First-principles data

intermediate of the gas-phase protolysis Pt(CH3)3Cp + HBr → Pt(CH3)2CpBr + CH4, spin singlet, having only the reactant's Pt-C and the product's H-C among the reacting bonds; PBE0-D3(BJ)//ωB97X-D3(BJ) (remark: not checked against measurements); ΔH_298 with respect to the isolated reactants 94.9 kJ mol⁻¹
amorphous phase of CaMgSi2O6, reaction Mg-O + HF → Mg-F + H-O of one molecule with one Mg-O bond, one representative 2.14 Å Mg–O bond, attacked Mg bonded to 4 O, leaving O bonded to 1 Si and 3 Mg at 88°, 116° and 133° to the bond, product state; r²SCAN+rVV10 (remark: a learned potential made the glass; other bonds change too; the molecule falls apart with no barrier); r(Mg_attacked–O_leaving) 3.17 Å; distance from the molecule-derived F to the attacked Mg site 1.92 Å; internuclear distance r from the transferred H to the F of the attacking molecule 2.56 Å; distance between the leaving O and the transferred H 0.99 Å